DFT results

1. α-cristobalite SiO₂(101) slab terminated with Cl at an areal density of 4.9 nm⁻², etch step (*O)SiCl3 + HCl(g) → *OH + SiCl4(g) (HCl breaking the last Si-O back bond; once the site has reacted with 2 HCl), supercell cross-section 1.63 nm²: transition-state theory on rev-vdW-DF2//r²SCAN+rVV10 (remark: r2SCAN+rVV10 missed its lab check on barriers) log10 of the rate of crossing the barrier in s⁻¹ (from the gas at 1 Torr, per free site, 25 °C) -18.5, log10 of the rate of crossing the barrier in s⁻¹ (from the gas at 1 Torr, per free site, 250 °C) -9.7, log10 of the rate of crossing the barrier in s⁻¹ (from the gas at 1 Torr, per free site, 600 °C) -5.0, log10 of the rate constant of crossing the barrier in s⁻¹ (from the adsorbed state, 25 °C) -12.9, log10 of the rate constant of crossing the barrier in s⁻¹ (from the adsorbed state, 250 °C) -2.9